Computed values

P at the coincidence-site-lattice (CSL) interface of Cu(111) and trigonal Ta<sub>2</sub>N(0001) with Ta termination, one solute atom per 0.72 nm², matched at 13:9 surface cells, rotated by 13.9°, Ta2N strained by -1.2% and -1.2%
functional: RPBE
remark: the same calculation in r2SCAN missed its lab check; an idealized interface, with no sites tried inside the Ta2N; the conductor would break within itself first
Rice-Wang ΔW<sub>sep</sub> per solute, solute retained on the cleaved Cu surface (< 0 embrittling): 0.10 eV

monoclinic P21/c Hf<sub>0.5</sub>Zr<sub>0.5</sub>O<sub>2</sub>, clamped to the polar phase's (001) plane at -3% biaxial strain, in its own lowest orientation, one quasi-random Hf16Zr16O64 cell
functional: r²SCAN+rVV10
effective coordination number (ECN) of Hf: 6.6
mean bond distance of Hf to its bonded neighbours: 2.101 Å
effective coordination number (ECN) of Zr: 6.6
mean bond distance of Zr to its bonded neighbours: 2.112 Å
effective coordination number (ECN) of O: 3.4
mean bond distance of O to its bonded neighbours: 2.106 Å

bare Mo(110) versus amorphous HfO2 with 6.7 OH per nm², initial uptake of MoCl5 after the inhibitor pyridine (100 Pa; a layer with a one-molecule gap in each cell wherever it stays), precursor at 10 Pa
functional: transition-state theory on rev-vdW-DF2//r²SCAN+rVV10 (no better than guessing on published processes)
remark: this method missed its lab check on sticking probabilities; first steps on ideal surfaces, not a film's selectivity; one patch of a glass that a learned potential made; this approach missed its lab check on selectivity; uptake on HfO2 may be too high; uptake on Mo(110) may be too high
log10(R_Mo(110)/R_HfO<sub>2</sub>) for uptake at 250 °C: 0.0
log10(R_Mo(110)/R_HfO<sub>2</sub>) for uptake at 400 °C: -0.2

gaseous InO, name: indium monoxide
functional: ωB97M-V without VV10//ωB97X-D3(BJ)
remark: not checked against measurements
orientationally averaged static electronic polarizability: 7.59 Å^3

gaseous ZnH(NiPr2), name: (diisopropylamido)hydridozinc
functional: r²SCAN-D4//ωB97X-D3(BJ)
remark: not checked against measurements; the ion is at best metastable
EA_ad: -0.25 eV
E(neutral) − E(anion) at the anion's equilibrium geometry: 0.83 eV

OH-terminated amorphous SiO<sub>2</sub> (4.1 OH nm⁻²), reaction O-[C4H12NSi]* + Ru(EtCp)(NC4H4) → O-Ru(NC4H4)* + [C4H12NSi]EtCp (Ru(EtCp)(NC4H4) = (ethylcyclopentadienyl)(pyrrolyl)ruthenium) at a full inhibitor layer of bis(dimethylamino)dimethylsilane (bound by SiMe2(NMe2)2 + H* → SiC4H12N* + C2H7N; 2.1 per nm²), 1.45 nm² cell
functional: optB88-vdW//r²SCAN+rVV10
remark: not checked against measurements; one patch of a glass that a learned potential made; the slab has a lower form
ΔE<sub>rxn</sub> (separated reactants → adsorbed products): 2.14 eV
ΔE<sub>rxn</sub> (separated reactants → separated products): 3.53 eV

gas-phase reaction CoCl2(tmeda) + H2 → CoHCl(tmeda) + HCl, tmeda: tetramethylethylenediamine
functional: ωB97M-V//PBE0-D3(BJ) in PySCF
remark: not checked against measurements
molar enthalpy of reaction, Δ_rH_m, at 298 K: 168.5 kJ mol⁻¹

reaction Al(N(CH3)2)3* + Ni(tmeda)Cl2* → Al(N(CH3)2)3Cl* + Ni(tmeda)Cl* on Al/Ni-terminated NiAl(110), tmeda: tetramethylethylenediamine
functional: harmonic transition-state theory on RPBE//rev-vdW-DF2
remark: only an estimate, as no saddle converged
log10(k<sub>f</sub>/s⁻¹) at 200 °C, per site at unit coverages: 2.1
log10(k<sub>f</sub>/s⁻¹) at 300 °C, per site at unit coverages: 3.8
log10(k<sub>f</sub>/s⁻¹) at 400 °C, per site at unit coverages: 5.1
log10(k<sub>rev</sub>/s⁻¹) at 300 °C, per site at unit coverages: 4.4

formation of the C<sub>2</sub>HF⁺ fragment ion via e⁻ + CF<sub>2</sub>=CH → C<sub>2</sub>HF⁺ + F + 2e⁻ in the gas phase, parent molecule: 2,2-difluorovinyl radical
functional: CCSD(T)//ωB97X-D3(BJ)
remark: not checked against measurements
thermochemical onset at 0 K: 13.83 eV

ScSi (Cmcm, No. 63), Sc<sub>i</sub> defect, in an open site, not as a dumbbell, lowest such form found
functional: r2SCAN
ΔV<sub>rel</sub>, 96-site supercell: 20.6 Å^3
Q<sub>Bader</sub>(Sc_i): 0.77 e

a vacancy of Te in free-standing monolayer 2H-MoTe2
functional: r²SCAN+rVV10 + SOC
remark: such values missed their lab check
ε(2-/1-) − E<sub>v</sub>: 1.61 eV
E<sub>c</sub> − ε(2-/1-): -0.58 eV
(-1/-2) transition level referenced to vacuum: -3.33 eV

NiSi<sub>2</sub>, A-type step on the (111) surface, fluorite structure, unreconstructed, terrace ending in a whole Si-Ni-Si layer, one layer high, from the vicinal (223) surface with terraces 15.4 Å wide, third lowest-energy edge termination in PBEsol at midway chemical potentials, whose least coordinated atom is Ni with 4 neighbours, with 1 fewer Si atom per period than the crystal and its terraces would have
functional: r²SCAN+rVV10 on rescaled PBEsol geometries
remark: this method missed its lab check
step-edge formation energy per repeat (Δμ at the centre of the window between the elemental limits): 1044 meV
formation energy per unit length of step edge (chemical potentials centered between the pure-element bounds): 274.7 meV/Å
step energy per repeat unit under Ni-rich conditions (Δμ_Ni = 0 relative to elemental Ni): 773 meV
step energy per repeat unit under Si-rich conditions (Δμ_Si = 0 relative to elemental Si): 1316 meV